| crystal | symmetry | system | functional | remark | result |
|---|---|---|---|---|---|
| Si | - | substitutional K atom (K_Si), neutral, off-center K, 1 unpaired electron | PBEsol (partly with r²SCAN force constants) + T-matrix and Boltzmann transport | the same calculation in r2SCAN missed its lab check; leaves out scattering by the defect's spin or reorientation; from a small supercell, whose images affect the defect strongly; rough, as an atom is too loosely held to be harmonic; rough, as it relaxed to another structure than r2SCAN's; that move may be an artifact of one k-point; sensitive to a small gap between the defect's levels | lattice thermal conductivity at 300 K (1e17 defects/cm³) 129 W/(m K); lattice thermal conductivity at 300 K (1e18 defects/cm³) 118 W/(m K); lattice thermal conductivity at 300 K (1e19 defects/cm³) 86.6 W/(m K); lattice thermal conductivity at 300 K (1e20 defects/cm³) 38.3 W/(m K) |
| Mg3CdTe4 | P-43m | interstitial Ti, an ordered alloy, with the pure elements as reservoirs | r²SCAN+rVV10 with HSE06 band edges | a lower state may be missing; not checked against measurements | formation energy with Fermi level in mid gap 1.15 eV; most stable charge with Fermi level in mid gap 1 e |
| zircon-type ZrSiO₄ | - | La–Y defect pair (La_Zr–Y_Zr), lowest-energy configuration for each charge state | HSE06 hybrid DFT | not checked against measurements | relaxation volume (charge -1, Fermi level at the valence band top) 26.0 Å³; relaxation volume (charge -1, Fermi level at the conduction band bottom) 21.6 Å³ |
| non-polar orthorhombic HfO₂ (space group Pbcn) doped with 6.25 cat.% Ti | - | in-plane lattice fixed to the polar phase's (001) plane at 0% biaxial strain, most stable orientation of this phase, one Hf₃₀Ti₂O₆₄ special quasirandom structure | HSE06 on r²SCAN+rVV10 geometries | not checked against measurements | calculated band gap (counting any defect levels) 5.09 eV |
| low-cristobalite SiO₂(101) (single-silanol coverage: 4.9 nm⁻²) | - | band of the skeletal bend at C bonded to three C and Hf (mixed with the skeletal bend at Hf bonded to six C and two O; skeletal bend at CH bonded to two C and Hf; the lower in wavenumber of 2 such; one mode per cell) at the reacting site after the step O-H* + Hf(MeCp)2Me(OMe) → O-Hf(MeCp)Me(OMe)* + MeCpH, A_cell = 1.6 nm² | r²SCAN+rVV10 | the product may have lower forms | share of the named motion in the band 39 % |
| ordered Ga₀.₇₅Al₀.₂₅P | P-43m | Ti interstitial defect (Tiᵢ), alloy with ordered site occupancies | HSE06 hybrid DFT | a lower state may be missing; this method missed its lab check | lowest stable charge 0.00 e |
| Ta(CH₃)₃Cl₂···O pre-reaction complex for gas-phase abstraction leading to Ta(CH₂)(CH₃)₂Cl₂ + OH | - | multiplicity = 3 | PBE0-D3(BJ)//ωB97X-D3(BJ) | not checked against measurements | enthalpy at 298 K relative to the separated reactants -268.0 kJ/mol |
| the transition state of the gas-phase oxidative addition Ir(CH2CHCH2)(CO)3 + HI → IrH(CH2CHCH2)I(CO)3 | - | singlet path | ωB97X-D3(BJ) | - | magnitude of the imaginary frequency 69 cm-1; total Hirshfeld charge on the first reactant's atoms 0.03 e |
| alpha-quartz GeO2 | P3121 | Si on Ge's site next to Y on Ge's site, charge 0, spin 1/2, about C1 symmetry, nucleus: Ge with 4 O at 1.70 to 1.77 Å, 4.04 Å from the atom with the most spin | r²SCAN on HSE06 geometries | a lower, rearranged state exists | quadrupole coupling eQVzz/h of ⁷³Ge 30.0 MHz; net spin on the atom (in its Voronoi cell) -0.001 electrons |
| amorphous InZnO_x (In/Zn = 1/5) | - | Zn atom (bonded to 4 O at 1.92 to 2.05 Å), quenched sample no. 5, free of defects | r2SCAN meta-GGA | such values missed their lab check; a learned potential made the glass | quadrupole coupling C_Q of ⁶⁷Zn 16.9 MHz; field-gradient asymmetry η 0.48 |
| elementary step HCHO* → CH₂* + O* on N(CH₃)₂-covered Mo(110) with 4.5 preadsorbed N(CH₃)₂ per nm² | - | lateral cell area: 1.12 nm² | rev-vdW-DF2 | this method missed its lab check on clean surfaces' barriers; the layer rearranges into a higher form than its reference, and a lower one may exist; any barrier to entering the layer is left out | energy of the transition state relative to the gas-phase reactant -1.15 eV |
| GaSb | F-43m | gallium recoil atom, PKA coordinated by 4 Sb, 144-atom supercell, 0 K, recoil about 3° off [110] and 38° from the direction to a bonded neighbor, impact parameter 0.2 Å with the Ga atom 4.3 Å ahead, single trajectory, PKA energy 8.29 eV | r²SCAN molecular dynamics | - | potential energy over the perfect crystal's (at 5.19 fs) 0.24 eV; potential energy over the perfect crystal's (at 7.57 fs) 0.50 eV; potential energy over the perfect crystal's (at 12.48 fs) 1.31 eV; potential energy over the perfect crystal's (at 17.72 fs) 2.36 eV; potential energy over the perfect crystal's (at 26.6 fs) 3.19 eV; potential energy over the perfect crystal's (at 39.79 fs) 2.46 eV |
| SiH₂I₂* → SiHI₂* + H* step on Si-terminated CoSi₂(111) at a CO precoverage of 3.6 nm⁻² | - | lateral cell area: 1.12 nm² | optB88-vdW//rev-vdW-DF2 | not checked against measurements | reaction energy (each species adsorbed separately) -0.49 eV |
| InAlP₂ (P-4m2) with a substitutional Be concentration of 3.4×10²⁰/cm³ (3.12% of In lattice sites) | - | ordered-alloy model without spin-orbit coupling, periodic arrangement of neutral dopant atoms, undoped bulk r2SCAN cell dimensions | r2SCAN meta-GGA | not checked against measurements | Fermi level below the valence band edge 0.145 eV; Fermi level below the conduction band edge 2.069 eV |
| non-crystalline HfO₂ carrying 6.7 OH per nm² of surface | - | surface O atom (bonded to 2 H and Hf; donating an H bond to O; 0.1 Å below the adsorbate-free surface's top heavy atom) beside reacted SiI4 (split into I3Si (on O) and I (on Hf)), adsorbed at an areal density of 0.84/nm² | HSE06 ΔSCF on r²SCAN+rVV10 geometries | its lab check passed, but had no case like this; one small patch, and a learned potential made the glass; other products may be lower | core-level O 1s binding energy (from the vacuum level of the adsorbate-free surface, calibrated to one measured line) 538.54 eV; core-level O 1s binding-energy shift (relative to the substrate's own line) 4.19 eV |
| Mn-doped 2H-WS₂ (P63/mmc) with 4.17% of W sites substituted (7.7×10²⁰ cm⁻³) | - | no SOC, bulk layered, periodic neutral dopants at the undoped r2SCAN+rVV10 lattice constants, mm2 site | TASK on r²SCAN+rVV10 geometries | not checked against measurements; another form is close in energy, and other methods may prefer it; the valence band edge is ill-defined | calculated mean energy of the lowest majority-spin impurity band in the gap (above the valence band edge) 0.08 eV; calculated bottom of the lowest majority-spin impurity band in the gap (above the valence band edge) 0.02 eV; calculated top of the lowest majority-spin impurity band in the gap (above the valence band edge) 0.16 eV; filling of the lowest majority-spin impurity band in the gap 100 %; share on Mn of the lowest majority-spin impurity band in the gap 13 %; share on Mn's neighbors of the lowest majority-spin impurity band in the gap 14 % |